Computed values

BaSb₂Se₄ [#14], Se_{Sb}, atomic position 4e: 0.01, 0.51, 0.36 by HSE06 → transition level above valence band (+1/-1) 0.71 eV, transition level below conduction band (+1/-1) 0.93 eV
BN (boron nitride), interstitial K (Kᵢ) diffusion, hexagonal, charge state +1 by RPA+ on HSE06's orbitals (remark: this method missed its lab check) → migration barrier (within the (0 0 1) plane) 0.14 eV
(1 0 1) Ti₃Pt₄Bi₂Sb₂ surface [#121], top layer half a plane of Bi, then Pt, from the bulk band edges by r²SCAN → electron affinity 3.80 eV
Sc₁.₅In₀.₅O₃ [#206], randomly mixed alloy by r²SCAN → mean nearest neighbour distances (In–O) 2.18 Å, mean nearest neighbour distances (Sc–O) 2.13 Å
(1 0 1) Si₂BP surface [#122], top layer half a plane of Si, then P, from the bulk band edges by HSE06 → electron affinity 4.44 eV
SrMg₃TiN₄ [#88], Vac_{Sr}, Δμ at the growth limit of lowest defect ΔHf by r2SCAN with HSE06 band edges → formation energy with Fermi level at valence band top (charge +3) 3.96 eV, formation energy with Fermi level at valence band top (charge -2) 6.03 eV
TiO₂ (titania), interstitial He (Heᵢ) diffusion, anatase, charge state 0 by r²SCAN (remark: this method missed its lab check) → migration barrier (in all three dimensions) 0.20 eV
wurtzite ZnO [P63mc], Ag on Zn's site next to Cl on O's site by PBE0 → binding energy (positive if they attract) (Ag_Zn(0) + Cl_O(+1) → Ag_Zn–Cl_O(+1)) 0.41 eV, binding energy (positive if they attract) (Ag_Zn(-1) + Cl_O(+1) → Ag_Zn–Cl_O(0)) 0.81 eV
Ba2MgC6O6N6 [R-3] by r²SCAN → energy above hull 2 meV/atom, cohesive energy 5.95 eV/atom, density 3.83 g/cm³
(1 0 0) orthorhombic La-123 surface, top layer Ba₂LaO₂, then Cu₃O₅ by r²SCAN → work function 1.30 eV
(0001) SrZn₂P₂ surface [#164], top layer Zn, then P by r²SCAN → surface energy 0.58 J/m2
Hg(NO3)I [Pnma], (013) surface, ending in half a plane of I over half a plane of O, half a plane of O, half a plane of N, half a plane of O, half a plane of Hg, half a plane of Hg, half a plane of O, half a plane of N, half a plane of O, half a plane of O, half a plane of I and I, from the bulk band edges by HSE06 → ionization energy 7.76 eV